Relaxed structures from a DFT study of the aqueous oxidation of the Si-Ge bond of SiH2-Ge on an edge of a ten-atom cage cut from silicon and capped with H, as on a (100) face, with Si elsewhere (a cluster model of SiGe) by peracetic acid; 3 further explicit waters

They can include metastable forms and fragments. Learned potentials proposed many of the starting structures.

The reactants' complex (2 C, 1 Ge, 26 H, 6 O and 9 Si atoms, singlet), relaxed in B3LYP-D4 in a continuum of water:
44
pbc="F F F"
Si 1.871 4.264 -0.814
Si 1.176 2.76 -2.477
Si 2.821 1.111 -2.776
Si 3.203 -0.041 -0.766
Si 3.889 1.488 0.879
Si 2.245 3.132 1.209
Si 0.253 2.111 1.911
Ge -0.472 0.55 0.245
Si -0.821 1.723 -1.813
Si 1.234 -1.101 -0.057
O -3.788 -2.891 1.241
O -3.172 -2.059 2.227
C -1.87 -2.351 2.432
C -1.305 -1.506 3.531
O -1.264 -3.202 1.813
O -1.484 -4.249 -0.766
O -2.152 -2.158 -2.383
O -4.084 -1.229 -0.746
H 0.831 5.313 -0.619
H 3.125 4.942 -1.247
H 0.968 3.495 -3.759
H 4.089 1.745 -3.236
H 2.385 0.154 -3.832
H 4.279 -1.054 -0.975
H 4.144 0.768 2.159
H 5.165 2.136 0.463
H 2.712 4.102 2.242
H -0.799 3.144 2.127
H 0.474 1.409 3.204
H -1.795 -0.107 0.688
H -1.26 0.765 -2.866
H -1.899 2.736 -1.642
H 1.489 -1.81 1.225
H 0.804 -2.106 -1.066
H -3.925 -2.236 0.474
H -1.169 -2.146 4.417
H -1.963 -0.666 3.785
H -0.319 -1.139 3.215
H -1.481 -3.895 0.15
H -0.583 -4.575 -0.908
H -1.831 -2.912 -1.826
H -1.396 -1.556 -2.459
H -4.934 -1.347 -1.198
H -3.391 -1.51 -1.403

The products' complex (2 C, 1 Ge, 26 H, 6 O and 9 Si atoms, singlet), relaxed in B3LYP-D4 in a continuum of water:
44
pbc="F F F"
Si -1.898 -2.766 -2.391
Si -2.273 -0.69 -1.36
Si -3.045 -0.942 0.847
Si -1.796 -2.465 2.131
Si -1.488 -4.476 0.965
Si -0.441 -4.078 -1.096
Si 1.632 -3.003 -0.843
Ge 1.424 -0.681 -0.238
Si -0.271 0.527 -1.429
Si 0.307 -1.567 2.69
O 0.86 -0.547 1.519
O 2.578 3.219 0.283
C 2.485 3.285 -0.942
C 3.479 2.667 -1.881
O 1.482 3.887 -1.551
O -0.407 4.921 -0.094
O 0.909 2.121 2.255
O -1.506 3.174 1.67
H -3.185 -3.498 -2.547
H -1.328 -2.543 -3.749
H -3.31 0.061 -2.128
H -4.456 -1.418 0.79
H -3.048 0.392 1.512
H -2.539 -2.747 3.395
H -2.797 -5.138 0.705
H -0.662 -5.402 1.789
H -0.2 -5.379 -1.785
H 2.344 -2.999 -2.15
H 2.485 -3.701 0.156
H 2.796 0.021 -0.203
H -0.436 1.86 -0.802
H 0.175 0.701 -2.837
H 1.281 -2.673 2.912
H 0.207 -0.773 3.942
H 0.911 1.166 2.018
H 4.379 2.353 -1.339
H 3.736 3.371 -2.687
H 3.01 1.785 -2.347
H 1.468 2.545 1.572
H -0.109 5.665 0.451
H -0.844 4.291 0.539
H 0.792 4.265 -0.903
H -2.046 2.491 1.244
H -0.658 2.717 1.918

An intermediate (2 C, 1 Ge, 26 H, 6 O and 9 Si atoms, singlet), relaxed in B3LYP-D4 in a continuum of water:
44
pbc="F F F"
Si 4.541 1.6 -1.297
Si 2.8 0.825 -2.669
Si 0.78 1.698 -1.857
Si 0.364 1.082 0.372
Si 2.196 1.705 1.704
Si 4.235 0.86 0.91
Si 4.069 -1.476 0.954
Ge 2.089 -2.076 -0.267
Si 2.671 -1.511 -2.53
Si -0.177 -1.203 0.506
O -2.049 -0.841 0.88
O -2.257 -0.192 2.146
C -3.068 0.868 2.068
C -3.215 1.538 3.401
O -3.603 1.242 1.037
O -3.365 0.649 -1.615
O -4.527 -1.559 -1.847
O -4.018 -2.528 0.386
H 5.848 1.106 -1.817
H 4.59 3.09 -1.33
H 3.024 1.305 -4.066
H -0.353 1.223 -2.707
H 0.796 3.187 -1.957
H -0.769 1.946 0.822
H 2.252 3.196 1.749
H 1.977 1.24 3.105
H 5.352 1.373 1.761
H 5.324 -2.08 0.415
H 3.976 -1.906 2.381
H 2.111 -3.645 -0.267
H 1.619 -1.972 -3.485
H 3.956 -2.105 -3.005
H -0.822 -1.897 -0.649
H -0.032 -1.875 1.826
H -4.044 -0.62 -1.792
H -2.668 2.494 3.358
H -2.811 0.926 4.217
H -4.278 1.759 3.574
H -5.483 -1.4 -1.943
H -3.316 0.8 -0.638
H -2.446 0.588 -1.922
H -4.356 -2.033 -0.908
H -3.671 -3.433 0.345
H -3.244 -1.947 0.649
